- amorphous oxide with a metal composition of In:Ga:Zn = 1:3:2, Ga atom (bonded to 4 O; 1.86 Å from the defect) at an O vacancy (charge +2; the missing O was bonded to 3 Ga; nearest metals Ga at 1.9 Å, Ga at 2.1 Å, Ga at 2.4 Å, Ga at 3.3 Å and Ga at 3.3 Å): HSE06 on r2SCAN geometries (remark: such values missed their lab check; a learned potential made the glass; includes a lasting rearrangement of the glass) ⁷¹Ga quadrupolar coupling constant C_Q 27.6 MHz
- amorphous oxide with a metal composition of In:Ga:Zn = 1:4:1, Ga atom (bonded to 4 O at 1.86 to 1.87 Å), defect-free, quenched sample 4: LAK on r2SCAN geometries (remark: such values missed their lab check; a learned potential made the glass) ⁷¹Ga quadrupolar coupling constant C_Q 11.2 MHz
- gallium zinc oxide (amorphous, 2 Ga per 1 Zn), Ga atom (bonded to 5 O at 1.84 to 2.24 Å), defect-free, quenched sample 5: LAK on r2SCAN geometries (remark: such values missed their lab check; a learned potential made the glass) ⁷¹Ga quadrupolar coupling constant C_Q 18.9 MHz
- indium gallium oxide (amorphous, 1 In per 2 Ga), Ga atom (bonded to 5 O at 1.85 to 2.11 Å) (the higher in coupling of 2 such), defect-free, quenched sample 3: r2SCAN with semicore states (remark: such values missed their lab check; a learned potential made the glass) ⁷¹Ga quadrupolar coupling constant C_Q 26.9 MHz
- gallium zinc oxide (amorphous, 5 Ga per 1 Zn), Ga atom (bonded to 4 O; 2.48 Å from the defect) at interstitial H (charge +1; as a hydroxyl; nearest metals Ga at 2.3 Å, Ga at 2.5 Å, Zn at 2.6 Å, Ga at 2.6 Å and Zn at 3.1 Å): LAK on r2SCAN geometries (remark: such values missed their lab check; a learned potential made the glass) ⁷¹Ga quadrupolar coupling constant C_Q -11.1 MHz
- amorphous-phase Ga2O3, Ga atom (bonded to 5 O; 3.57 Å from the defect) at an O vacancy (charge +2; the missing O was bonded to 3 Ga; nearest metals Ga at 1.6 Å, Ga at 2.5 Å, Ga at 2.7 Å, Ga at 3.2 Å and Ga at 3.3 Å): HSE06 on r2SCAN geometries (remark: such values missed their lab check; a learned potential made the glass) ⁷¹Ga quadrupolar coupling constant C_Q 25.1 MHz
- amorphous oxide with a metal composition of In:Ga:Zn = 5:1:6, Ga atom (bonded to 4 O; 3.85 Å from the defect) at interstitial H (charge -1; as H on metal; nearest metals In at 1.9 Å, In at 2.1 Å, Zn at 2.7 Å, Zn at 2.9 Å and In at 3.1 Å): DFT (r2SCAN) (remark: such values missed their lab check; a learned potential made the glass; usually not the lowest form at this charge) ⁷¹Ga quadrupolar coupling constant C_Q 12.0 MHz, electric field gradient asymmetry parameter 0.82
- amorphous Ga-Zn oxide (Ga:Zn = 1:2), Ga atom (bonded to 4 O; 2.29 Å from the defect) at interstitial H (charge -1; as a hydroxyl; nearest metals Ga at 2.3 Å, Zn at 2.4 Å, Zn at 2.6 Å, Zn at 2.7 Å and Zn at 3.0 Å): HSE06 on r2SCAN geometries (remark: such values missed their lab check; a learned potential made the glass; metals trap two of the electrons, and in HSE06 such forms are almost never as stable as charge +1; includes a lasting rearrangement of the glass) ⁷¹Ga quadrupolar coupling constant C_Q 19.3 MHz
- amorphous InGaZnO4, Ga atom (bonded to 4 O; 2.96 Å from the defect) at an O vacancy with one H 3.5 Å away (charge -1; as H on metal; the missing O was bonded to 3 In and 1 Ga; the metals nearest to the vacant site are In at 1.6 Å, In at 1.8 Å, In at 2.2 Å, Zn at 3.5 Å and Ga at 3.6 Å): DFT (r2SCAN) (remark: such values missed their lab check; a learned potential made the glass; metals trap two of the electrons, and in HSE06 such forms are almost never as stable as charge +1) ⁷¹Ga quadrupolar coupling constant C_Q 21.1 MHz, electric field gradient asymmetry parameter 0.44
- indium gallium oxide (amorphous, 1 In per 5 Ga), Ga atom (bonded to 5 O; 2.80 Å from the defect) at interstitial H (charge -1; as H on metal; nearest metals Ga at 1.5 Å, Ga at 2.7 Å, Ga at 2.8 Å, Ga at 2.9 Å and Ga at 3.1 Å): DFT (r2SCAN) (remark: such values missed their lab check; a learned potential made the glass; usually not the lowest form at this charge; the sign means little, as η is near 1) ⁷¹Ga quadrupolar coupling constant C_Q -25.0 MHz, electric field gradient asymmetry parameter 0.91
- amorphous oxide with a metal composition of In:Ga:Zn = 1:2:1, Ga atom (bonded to 5 O; 3.22 Å from the defect) at an O vacancy with one H 3.5 Å away (charge -1; as H on metal; the missing O was bonded to 1 In and 2 Ga; the metals nearest to the vacant site are In at 1.5 Å, Ga at 1.7 Å, In at 2.6 Å, Ga at 2.9 Å and Ga at 3.2 Å): HSE06 on r2SCAN geometries (remark: such values missed their lab check; a learned potential made the glass; metals trap two of the electrons, and in HSE06 such forms are almost never as stable as charge +1) ⁷¹Ga quadrupolar coupling constant C_Q 6.2 MHz
- amorphous In-Ga oxide (In:Ga = 2:1), Ga atom (bonded to 4 O; 3.19 Å from the defect) at an O vacancy holding one H (charge +1; as H on metal; the missing O was bonded to 1 In and 2 Ga; nearest metals In at 1.6 Å, Ga at 1.9 Å, Ga at 3.2 Å, In at 3.2 Å and Ga at 3.3 Å): DFT (r2SCAN) (remark: such values missed their lab check; a learned potential made the glass; includes a lasting rearrangement of the glass) ⁷¹Ga quadrupolar coupling constant C_Q -20.9 MHz, electric field gradient asymmetry parameter 0.68
- amorphous Ga-Zn oxide (Ga:Zn = 1:1), Ga atom (bonded to 5 O; 2.49 Å from the defect) at interstitial H (charge -1; as a hydroxyl; nearest metals Zn at 2.4 Å, Ga at 2.5 Å, Ga at 2.6 Å, Zn at 2.7 Å and Ga at 3.0 Å): LAK on r2SCAN geometries (remark: such values missed their lab check; a learned potential made the glass; metals trap two of the electrons; includes a lasting rearrangement of the glass; the sign means little, as η is near 1) ⁷¹Ga quadrupolar coupling constant C_Q 14.7 MHz
- amorphous oxide with a metal composition of In:Ga:Zn = 2:1:1, Ga atom (bonded to 4 O; 3.77 Å from the defect) at an O vacancy holding two H (charge 0; as two H on metals; the missing O was bonded to 1 In, 2 Ga and 1 Zn; nearest metals Ga at 1.7 Å, Zn at 1.8 Å, In at 2.2 Å, Ga at 3.1 Å and In at 3.7 Å): DFT (r2SCAN) (remark: such values missed their lab check; a learned potential made the glass) ⁷¹Ga quadrupolar coupling constant C_Q 15.9 MHz, electric field gradient asymmetry parameter 0.62
- amorphous oxide with a metal composition of In:Ga:Zn = 3:2:1, Ga atom (bonded to 4 O; 3.56 Å from the defect) at an O vacancy holding two H (charge 0; as two H on metals; the missing O was bonded to 2 In and 2 Ga; nearest metals Ga at 1.6 Å, Ga at 1.9 Å, In at 2.9 Å, In at 3.4 Å and In at 3.5 Å): LAK on r2SCAN geometries (remark: such values missed their lab check; a learned potential made the glass; includes a lasting rearrangement of the glass) ⁷¹Ga quadrupolar coupling constant C_Q 14.1 MHz